Simulation summary

According to LDA, Ba2Sc2O5 (P4/mmm) (remark: doubtful) has a hole mass (harmonic mean over directions) of 1.090 m_e.
At the LDA level, a nanosheet of ordered GeSe<sub>0.5</sub>Te<sub>0.5</sub> shows a hole mass (harmonic mean over directions) of 0.125 m_e.